At the PBEsol ΔSCF on r²SCAN+rVV10 geometries level, a Hf atom (in C6H18HfN3; bonded to 3 N, and to 2 N of the surface) of the adsorbed product of the step N-H* + Hf(NMe2)4 → N-Hf(NMe2)3* + HNMe2 on amorphous Si3N4 with 4.3 NH2 and 4.3 NH per nm² (coverage 0.86 per nm²) (remark: not checked against measurements; one small patch, and a learned potential made the glass; the surface is metastable, as it has a lower form; the product may have lower forms; less sure for a transition metal in a compound) shows a ΔE_b(Hf 4f7/2) with respect to Hf with 4 N nearest neighbors in gaseous Hf[N(CH3)2]4 of -0.49 eV.
At the r²SCAN+rVV10 level, atomic Zr on single-layer graphene (isolated adatom) (remark: this method missed its lab check on barriers) shows a ΔE_hop, easy direction of 0.449 eV.
At the r²SCAN level, Ge in Fd-3m (in uniaxial strain normal to (110), lateral lattice held) shows an elastic strain energy per atom under a tensile strain of 18% of 235.2 meV atom⁻¹, an elastic strain energy per atom under a tensile strain of 21% of 299.6 meV atom⁻¹, an elastic strain energy per atom under a tensile strain of 24% of 366.1 meV atom⁻¹, an elastic strain energy per atom under a tensile strain of 27% of 433.0 meV atom⁻¹ and an elastic strain energy per atom under a tensile strain of 30% of 498.8 meV atom⁻¹.
At the r²SCAN ΔSCF on r²SCAN+rVV10 geometries level, a surface Al atom (bonded to 6 Ni and 2 Al, and to O of the adsorbate; 0.2 Å above the adsorbate-free surface's top heavy atom) beside intact adsorbed EtCOOH on clean NiAl(110) (coverage 1.08 per nm²) (remark: its lab check passed, but had no case like this; its calibration, in a metal, may not carry over) shows a BE(Al 2p3/2) relative to the Fermi edge with single-line experimental calibration of 72.92 eV.
According to RPBE, Si substituting for Co at the Σ5 (310)[001] symmetric tilt grain boundary in fluorite CoSi2 (1.12 solute atoms per nm²) (remark: not checked against measurements; a lower structure may exist) has a segregation energy at the most favourable site relative to the corresponding bulk CoSi2 site, negative if bound of -1.03 eV.
At the PBE0-D3(BJ) level, gaseous [Ti(NMe2)4]2 shows a permanent dipole moment of 0.00 D, a HOMO eigenvalue of -5.72 eV, a calculated E_LUMO − E_HOMO of 5.22 eV, a ZPE of 1715.4 kJ/mol, a S⦵(298 K) of 1021 J/(mol K) and a harmonic vibrational frequency of the most intense IR band of 2965 cm^-1.
According to LDA, P21/c HfO2 with 18.8% of the cations replaced by Sm, charge-balanced by O vacancies at 4.69% site concentration (stress-free, one quasi-random Hf26Sm6O61 cell) (remark: not checked against measurements; 4f levels left out) has a calculated E_g (counting any defect levels) of 3.80 eV.
At the r²SCAN level, an In atom (bonded to 5 O; to 6 O without the defect; 2.42 Å from the defect) at an O vacancy (charge 0; the missing O was bonded to 4 In; nearest metals In at 1.8 Å, In at 2.2 Å, In at 2.3 Å, In at 2.4 Å and Ga at 3.6 Å) in amorphous In-Ga-O with In:Ga = 3:1 (remark: such values missed their lab check, which had only other elements; a learned potential made the glass) shows a QCC C_Q for In-115 of -238 MHz and a η (EFG) of 0.43.